First-principles data

rev-vdW-DF2 gives the reaction AlI3* → AlI2* + I* on Al/Ir-terminated IrAl(110) precovered with 2.9 CH2CHCH2 per nm² (1.02 nm² cell) (remark: the saddle has no imaginary mode on a rigid slab) a Al-I distance in the transition state (breaking bond) of 3.61 Å, a net Bader charge on the adsorbate in the transition state of 0.22 e and a zero-point correction to the forward barrier of -0.01 eV.

r²SCAN ΔSCF on r²SCAN+rVV10 geometries predicts that a C atom (bonded to 3 H and C; one of 2 alike) of intact adsorbed iPrOH on clean monoclinic HfO2(001) surface (adsorption density 0.95 nm⁻²) (remark: not checked against measurements; the surface is metastable, as it has a lower form; at best metastable, as a reacted form is lower; a bond of the surface opens) has a core-level C 1s binding-energy shift (relative to C bonded to 3 H and C in gaseous iPrOH, a mean over 2 such atoms) of 0.01 eV, an initial-state part of the C 1s shift (relative to C bonded to 3 H and C in gaseous iPrOH, a mean over 2 such atoms) of 1.14 eV and a final-state (screening) part of the C 1s shift (relative to C bonded to 3 H and C in gaseous iPrOH, a mean over 2 such atoms) of -1.13 eV.